compound; symmetry; system; theory; remark; result
Ta_Hf point defect close to the interface of amorphous HfO2 on amorphous InGaZn4O7; -; 0.8 Å into the amorphous HfO2 from interface 1, at a site bonded to 5 O; DFT-HSE06; one site in one model; "net spin moment (charge state +1) 0.00 μB; length of the Ta atom's shortest bond, to O (charge state +1) 1.864 Å; intrinsic atomic orbital (IAO) charge of the Ta atom (charge state +1) 1.83 e"
gallium phosphide (GaP); F-43m, no. 216; cleavage on the (111) plane; DFT-r2SCAN; "this method missed its lab check; may depend on the slab's thickness; leaves out plastic flow and lattice trapping"; Griffith mode-I fracture toughness 0.60 MPa m^0.5
c-SrTiO3:W (Pm-3m) with W_Ti on 12.5% of Ti sites, 2.1×10²¹ cm⁻³; -; periodic array of neutral dopants, at the undoped r2SCAN lattice, no spin-orbit coupling; LAK on r2SCAN geometries; not checked against measurements; number of free electrons per dopant 2
aqueous cleavage of the Ti-N bond of Ti(OH)3-NHTi(OH)3 (a cluster model of the oxidised surface of a nitride of Ti) by acetic acid; -; 3 further explicit waters, etchant at 1 mol/L, a path on which the metal first binds the new group; PBE0-D3(BJ)/SMD//B3LYP-D4; "this method missed its lab check; no saddle was found, so a constrained structure stands in for it; includes the metal's uptake of water; the metal may hold too few waters; forms with a further bridge, which can be much lower, were left out"; Gibbs energy of the second transition state relative to the separated reactants (Ti-N breaks, 25 °C) -21.0 kJ/mol
a-In–Ga–Zn–O with cation ratio In:Ga:Zn = 1:1:4; -; "O atom (bonded to 1 In, 1 Ga and 1 Zn; 3.74 Å from the defect) at interstitial H (charge -1; as H on metal; nearest metals Zn at 1.7 Å, In at 2.0 Å, Zn at 2.8 Å, In at 3.3 Å and Zn at 3.4 Å)"; DFT-r2SCAN; "such values missed their lab check; a learned potential made the glass; usually not the lowest form at this charge"; "quadrupole coupling C_Q of ¹⁷O 4.67 MHz; field-gradient asymmetry η 0.66"
vanadium nitride (VN); P-6m2, no. 187; Ge_V defect; PBEsol on r2SCAN geometries; not checked against measurements; solution energy (against bulk Ge and bulk V) 5.43 eV
oxidative attack of Br2 on the Cd–S bond of the Cd(OH)(H2O)2–SH cluster model of CdS in water; -; 3 further explicit waters, etchant at 1 mol/L, multistep oxidation; r2SCAN-D4/SMD//B3LYP-D4; "this method missed its lab check; the change with temperature is unreliable; the metal has fewer neighbors than in many solids, so may react far more easily than its film; the metal may hold too few waters; ωB97M-V's barriers on metals are below measured ones"; log10 of the Eyring rate per bond in s⁻¹ (80 °C, 1 mol/L of etchant) 6.9
amorphous gallium-zinc oxide (1:5 Ga:Zn); -; "O atom (neighbours Zn at 1.94 Å (which has 4 O), Zn at 1.96 Å (3 O), Zn at 1.99 Å (4 O), Zn at 1.99 Å (4 O); 2.91 Å from the defect) at an O vacancy holding one H (charge 0; as H on metal; the missing O was bonded to 4 Zn; nearest metals Zn at 2.0 Å, Zn at 2.0 Å, Zn at 2.1 Å, Zn at 2.3 Å and Zn at 3.5 Å)"; DFT-r2SCAN; "a learned potential made the glass; it may ionize in a larger cell; this form is never the stable one in HSE06"; "net s spin on the atom (in its PAW sphere) 0.006 electrons; net p spin on the atom (in its PAW sphere) 0.030 electrons"
fluorinated monoclinic HfO2(-111), with 18.3 F per nm²; -; "surface Hf atom (bonded to 3 O and 4 F, and to F of the adsorbate; 2.2 Å below the adsorbate-free surface's top heavy atom) beside intact adsorbed MoF6, coverage 0.76 per nm²"; r2SCAN+rVV10; "the surface is metastable, as it has a lower form; a bond of the surface opens"; "shortest bond length Hf-O 1.96 Å; longest bond length Hf-O 2.25 Å; shortest bond length Hf-F 2.04 Å; longest bond length Hf-F 2.37 Å; bond length Hf-F (to the adsorbate) 2.37 Å"
adsorbed H2 on tetragonal WSi2(112) (Si termination, Si precoverage 12.1 nm⁻²); -; 1.24 nm² cell; rev-vdW-DF2; this method missed its lab check on clean surfaces; "adsorption energy (negative if bound) -0.07 eV; change in adsorption energy from the clean surface (positive if weaker) -0.01 eV"
CdMg3Te4; P-43m, no. 215; P_i defect, an ordered alloy; DFT-HSE06; "a lower state may be missing; spin-orbit coupling matters here, and is left out; a charge may not be stable; the host's gap may be too narrow; this method missed its lab check"; "transition level above valence band (+1/0) 1.28 eV; transition level below conduction band (+1/0) 1.47 eV; transition level above valence band (0/-1) 1.30 eV; transition level below conduction band (0/-1) 1.45 eV"
clean Rh(111); -; ordered monolayer of the thiol C11H24OS (R-SH → RS* + ½ H2, R = 11-hydroxyundecyl), 4.6 molecules per nm², 2 per cell; rev-vdW-DF2; this kind of calculation missed its lab check; monolayer thickness (from the uncoated surface's top atom to the molecules', not counting H) 13.7 Å
bare RuAl(110); -; ordered monolayer of the carboxylic acid C5H10O2 (R-COOH → RCOO* + ½ H2, R = butyl), 3.99 molecules per nm², 1 per cell; r2SCAN+rVV10 on rev-vdW-DF2 geometries; "not checked against measurements; r2SCAN+rVV10's magnetism here may be an artefact"; "reaction energy per molecule (from the uncoated surface and the gas, negative if favourable) -1.63 eV; work function of the uncoated surface 4.80 eV"
gaseous NbMe4; -; name: tetramethylniobium; G0W0@ωB97X-D3(BJ)//ωB97X-D3(BJ); not checked against measurements; binding energy of occupied level 7 (counted from the highest, with levels of like energy grouped) 21.4 eV
decomposition of Al(CH3)3* to Al(CH3)2* + CH3* on PF3-covered Al/Rh-terminated RhAl(110) at 3.0 PF3/nm²; -; 1.01 nm² cell; harmonic transition-state theory on r2SCAN+rVV10//rev-vdW-DF2; "the same calculation in rev-vdW-DF2 missed its lab check on clean surfaces' barriers; a bond is so stretched that an adsorbate may be little more than its pieces; an adsorbed state may be short-lived"; "log10 of the forward rate constant in s⁻¹ (200 °C) 12.5; log10 of the forward rate constant in s⁻¹ (300 °C) 12.6; log10 of the forward rate constant in s⁻¹ (400 °C) 12.6"
silicon (Si); -; Zn_Si–Zn_Si center, net spin 2 μB at charge 0 and 1 μB at charge -1; DFT-r2SCAN; "the spin is unsure; a lower electronic state was found; such barriers missed their lab check, and real ones can be far lower"; Marcus capture barrier (hole capture at charge -1) 0.15 eV